Computed values

Formula & Symmetry & Case & lab value & Method & Remark & Electrical resistivity at 300 K [μΩ-cm] \\
\hline
hafnium nickel phosphide (HfNi$_{2}$P$_{2}$) & No. 164 & - & - & r2SCAN & - & 21.9 \\
Mo-Cu compound Mo$_{3}$Cu & No. 71 & at the lattice parameters of Mo$_{3}$Ag & - & PBEsol & - & 34.4 \\
Ca-Ru-Zn compound Ca$_{2}$RuZn$_{6}$ & No. 164 & - & - & PBEsol & - & 34.6 \\
La$_{2}$PTe & No. 123 & at the lattice parameters of La$_{2}$AsTe & - & r2SCAN & - & 26.6 \\
scandium hafnium tin nitride (Sc$_{3}$HfSn$_{2}$N$_{2}$) & No. 156 & - & - & r2SCAN & - & 20.3 \\
V3Mo3Ge2 & R32 & - & - & r2SCAN & - & 48.6 \\
SrMgAg2In2 & P-3m1 & - & - & PBEsol & - & 16.9 \\
HfTiCN & Pmma & - & - & r2SCAN & - & 53.1 \\
AlZn & Cm & - & - & PBEsol & - & 4.5 \\
hafnium niobium nitride (Hf$_{2}$Nb$_{2}$N$_{3}$) & No. 139 & - & - & PBEsol & - & 22.4 \\
Ta2V2C3 & R3m & on the lattice of Ta2Nb2C3 & - & PBEsol & doubtful & 150.5 \\
Mg-Pd-Ga compound MgPdGa & No. 107 & - & - & PBEsol & - & 11.4 \\
Mg-Ca compound Mg$_{3}$Ca & No. 221 & - & - & r2SCAN & - & 8.0 \\
Y$_{2}$AsTe & No. 166 & at the lattice parameters of Y$_{2}$PTe & - & r2SCAN & - & 21.7 \\
TaNb$_{4}$C$_{2}$N$_{3}$ & No. 187 & - & - & r2SCAN & - & 35.5 \\
W-Ni compound WNi$_{4}$ & No. 87 & - & - & r2SCAN & - & 26.3 \\
NiAlGe & P4/nmm & - & - & PBEsol & - & 14.7 \\
tantalum oxide (Ta$_{2}$O$_{3}$) & No. 15 & - & - & PBEsol & doubtful & 82.9 \\
Y-Nb-Al compound YNb$_{3}$Al$_{8}$ & No. 160 & - & - & PBEsol & - & 67.5 \\
beta-tin & - & - & resistivity 11.5 μΩ cm (body-centred tetragonal, 298 K) & r2SCAN & - & 11.4 \\
indium aluminum phosphide (In$_{2}$AlP$_{3}$) & No. 164 & (0001) biaxial strain, ε = -3% & - & r2SCAN & - & 47.8 \\
Mg-Rh-Cu-In compound Mg$_{3}$Rh$_{2}$CuIn$_{3}$ & No. 189 & - & - & r2SCAN & - & 18.6 \\
La-Ag-Ni-Al compound La$_{2}$Ag$_{3}$NiAl$_{2}$ & No. 156 & at the lattice parameters of La$_{2}$Pd$_{3}$NiAl$_{2}$ & - & PBEsol & - & 45.2 \\
ordered Sr$_{0.5}$Ca$_{0.5}$PdSi & No. 99 & - & - & PBEsol & - & 36.7 \\